Calculated properties

Sc₃Pt₃CuGe₂ (P-62m) by WC => theoretical bandgap 0.00 eV
PbSn₄Se₅ (C2/m), (1 0 0) slab, 12.2 Å thick by LAK (remark: doubtful: the cells may differ in a second way, such as a distortion that only some of them made, so their differences needn't come from the stated change) => theoretical bandgap 1.12 eV
HfNbTa₂C₄ (P-1) by GGA-PBEsol => theoretical bandgap 0.00 eV
Hf₃C₂ (R-3m) by HISS => theoretical bandgap 0.00 eV
CmO (Fm-3m) by PBEsol+U (remark: not the ground state; doubtful) => theoretical bandgap 0.00 eV
BaAg₂SiSe₂Te₂ (C2), (1 0 0) slab, 14.7 Å thick by HISS (remark: doubtful: the cells may differ in a second way, such as a distortion that only some of them made, so their differences needn't come from the stated change) => theoretical bandgap 2.18 eV
SrNiCu2Ga4 (R-3m), (10-10) surface, 5.9 Å film by HSE => theoretical bandgap 0.00 eV
Ta₈Au (I4/mmm), (0 0 1) slab, 5.1 Å thick by HISS => theoretical bandgap 0.00 eV
ZnAlPS, film with its surfaces parallel to the (11-20) planes, roughly 13 angstroms thick, using the ordered phase's crystallographic axes, outermost phosphorus atoms replaced by nitrogen by sX-LDA => theoretical bandgap 2.31 eV
MgSiSbAs (I2₁2₁2₁) by r²SCAN+SOC => theoretical bandgap 0.92 eV
Co2GaGe2 (P-3m1), (0001) surface, 14.1 Å film by HSE => theoretical bandgap 0.00 eV
Cd₂OSe (Pnma), (1 0 0) slab, 12.0 Å thick by HSE03 => theoretical bandgap 0.78 eV